Computed values

With transition-state theory on rev-vdW-DF2//r2SCAN+rVV10, we obtain for the reaction Sb(CH3)3(g) → Sb(CH3)2* + CH3* (dissociative adsorption) at the two atoms of one dimer (bare As and bare As) on GaAs(001)-β2(2×4), clean (the dimer is a top one, 2.55 nm² cell) (remark: r2SCAN+rVV10 missed its lab check on barriers; a higher saddle may lie on the way; the adsorbed state is at another site) a log10 of the rate constant in s⁻¹ from the adsorbed state at 400 °C of -7.4, a log10 of the rate constant in s⁻¹ from the adsorbed state at 550 °C of -3.7 and a log10 of the rate constant in s⁻¹ from the adsorbed state at 700 °C of -1.1.
With DFT (r2SCAN), we obtain for F substituting for O next to B substituting for Be in α-BeO (charge -2) (remark: such values missed their lab check) an O 1s EB(defective) − EB(pristine) in the initial-state picture for an atom 4.7 Å from the defect centre of -2.36 eV.
With harmonic transition-state theory on r2SCAN+rVV10//rev-vdW-DF2, we obtain for the reaction AlCl* → Al* + Cl* on Al-terminated NiAl(100) (remark: the same calculation in rev-vdW-DF2 missed its lab check on barriers) a log10 kf(200 °C) in s⁻¹ of 6.3, a log10 kf(300 °C) in s⁻¹ of 7.3, a log10 kf(400 °C) in s⁻¹ of 8.1, a 300 °C reverse rate constant per site at unit coverages, log10(k/s⁻¹) of 4.5 and a log10 of the reaction probability per incident gas molecule at 300 °C of 0.0.
With LAK with a full core hole on r2SCAN geometries, we obtain for an O atom (neighbours Zn at 1.91 Å (which has 4 O), Zn at 1.98 Å (4 O), In at 2.20 Å (5 O), In at 2.39 Å (6 O); 2.67 Å from the defect) at an O vacancy (charge +2; the missing O was bonded to 3 In and 1 Zn; nearest metals In at 2.2 Å, In at 2.6 Å, Zn at 2.7 Å, In at 2.7 Å and In at 3.3 Å) in amorphous 2:1:1 indium-gallium-zinc oxide (1 eV broadening, energy scale calibrated to ZnO's measured peak) (remark: such values missed their lab check; a learned potential made the glass; includes a lasting rearrangement of the glass) an oxygen K-edge XAS onset (0.25 Mb cross-section threshold) of 531.55 eV, a normalized first moment of the O K-edge XAS spectrum over 528–548 eV of 538.29 eV, an oxygen K-edge absorption peak energy (1st of 4 peaks) of 534.3 eV, a photon energy of O K-edge absorption peak 2 of 4 of 539.0 eV, an oxygen K-edge NEXAFS peak position (3rd peak out of 4) of 544.4 eV and an oxygen K-edge absorption peak energy (4th of 4 peaks) of 546.6 eV.
Calculations on a free-standing (010) film of 6 cation layers cut from polar orthorhombic (Pca21) ZrO2 (polar axis c, with 2 HF taken up on each face per 27 Å² cell) with r2SCAN+rVV10 (remark: not checked against measurements; the bare film is only metastable; sensitive to the arrangement of H) yield a ΔIP vs. bare film (bulk VBM reference, mean of both surfaces) of 0.26 eV.
With rev-vdW-DF2, we obtain for the band of the antisymmetric Mo-Cl stretch of Cl bonded to Mo (one mode per cell) at the reacting site before the step O-MoCl4* + BEt3 → O-MoEtCl3* + BEt2Cl (earlier: MoCl5 binds at O-H and loses Cl as HCl) on α-cristobalite SiO₂(101) with a single-silanol density of 4.9 nm⁻² (1.6 nm² cell) (remark: such values missed their lab check in r2SCAN+rVV10; less sure, as it couples to atoms that were held) a ν̃_harm of 420 cm-1.
Calculations on He migration by the interstitial mechanism in Ti2N (P42/mnm) (in the fastest direction, along [001], under 1 bar of He, as if the solution stayed dilute and no compound formed) with r2SCAN + harmonic transition-state theory (remark: not checked against measurements; in at least one functional the barrier is too small to resolve; rough, as the barrier is comparable to kT) yield a log₁₀ of the permeability Φ (atoms m⁻¹ s⁻¹) at 100 °C of -27.1, a log₁₀ of the permeability Φ (atoms m⁻¹ s⁻¹) at 400 °C of -7.8 and a log₁₀ of the permeability Φ (atoms m⁻¹ s⁻¹) at 800 °C of 1.1.
Calculations on Bi on Se's site in MgZn7Se8 (F-43m) (an ordered alloy, on the 16e site with 4 Zn neighbours at a mean 2.47 Å) with DD-RSH-CAM (remark: a charge may not be stable; this method missed its lab check) yield a highest stable charge q of 3 e.
Calculations on the reaction Ru(CH2CHCHCH2)(PhEt)* + O* → Ru(CH2CHCHCH2)* + cyclo[C(CH2CH3)CH(O)CHCHCHCH]* on Ru(10-15) precovered with 5.9 O per nm² (1.69 nm² cell, PhEt: ethylbenzene) with RPBE//rev-vdW-DF2 (remark: the layer rearranges into a higher form than its reference, and a lower one may exist; the search may have missed a lower arrangement of the layer; only an estimate, as no saddle converged) yield a ΔE‡ from the separately adsorbed reactants of 1.77 eV.
With binary-encounter-Bethe (BEB) theory on G0W0 levels//ωB97X-D3(BJ), we obtain for gaseous SiH3(CH2SiMe3) (name: (trimethylsilylmethyl)silane) (remark: not checked against measurements) a total electron impact ionisation cross-section at 12 eV of 0.449 Å², a total electron impact ionisation cross-section at 15 eV of 2.76 Å², a total electron impact ionisation cross-section at 20 eV of 7.97 Å², a total electron impact ionisation cross-section at 30 eV of 15.0 Å², a total electron impact ionisation cross-section at 50 eV of 20.0 Å² and a total electron impact ionisation cross-section at 70 eV of 20.6 Å².
With binary-encounter-Bethe (BEB) theory on G0W0 levels//ωB97X-D3(BJ), we obtain for gaseous GaCl(NH2)2 (name: diamidochlorogallium) (remark: this method missed its lab check) a total electron ionization (EI) cross-section maximum of 11.6 Å².
With a mean-field microkinetic model on optB88-vdW//rev-vdW-DF2 (worse than guessing on published processes), we obtain for thermal (plasma-free) ALD of Co on Co(0001), CoH(PF₃)₄ + CH₃CH₂OH chemistry (doses: 10 Pa for 2 s then 100 Pa for 10 s, with 5 s purges) (remark: this model missed its lab check; saturation is unsure, as dense layers rebuild the surface; unlimited, CVD-like growth from an endless supply of gas, with solid C favoured; not yet steady) a net Co gain per ALD cycle at a substrate temperature of 200 °C of 0.79 atoms/nm².
Calculations on Mg_i at the core of the undissociated 60° dislocation in Si (Fd3̄m) (Burgers vector 1/2⟨110⟩, line along ⟨110⟩, glide plane (111), core structure: glide set, with a 5/7 ring and its core atoms paired along the line, one defect per 15.4 Å of line) with dielectric-dependent r2SCAN hybrid on r2SCAN geometries (remark: the same calculation in r2SCAN missed its lab check) yield a binding energy to the dislocation (positive = attractive) for a mid-gap Fermi level, charge state 0 at the core and +2 in the bulk of 1.38 eV.
With r2SCAN on r2SCAN+rVV10 geometries, we obtain for a Cl atom (bonded to Si; one of 3 alike) of intact adsorbed Si2Cl6 on amorphous HfO2 with 6.7 OH per nm² (coverage 0.84 per nm²) (remark: one small patch, and a learned potential made the glass; at best metastable, as a reacted form is lower) a Bader effective charge of chlorine in the ground state of -0.73 e, a QTAIM charge of Cl in the presence of the core hole, including the hole's charge of 0.02 e, a screening electrons gained by the adsorbate with the core hole (Bader count, which overstates charge transfer) of 0.12 and a range of initial-state Cl 2p3/2 core-level shifts among like atoms (max − min) of 0.35 eV.
Calculations on an ordered monolayer of the thiol C8H18S (R-SH → RS* + H*, R = octyl, H* on a surface anion) on bare rutile GeO2(110) (3.74 molecules per nm², 2 per cell) with BEEF-vdW on rev-vdW-DF2 geometries (remark: not checked against measurements; sensitive to the slab's thickness) yield a per-molecule reaction energy ΔEr (from the uncoated surface and gaseous reactant, ΔEr < 0 favorable) of -1.20 eV.
With r2SCAN with semicore states, we obtain for an O atom (bonded to 4 Ga at 1.89 to 2.28 Å) in amorphous In-Ga oxide (In:Ga = 1:5) (defect-free, quenched sample 4) (remark: such values missed their lab check; a learned potential made the glass) a ¹⁷O C_Q of -3.32 MHz.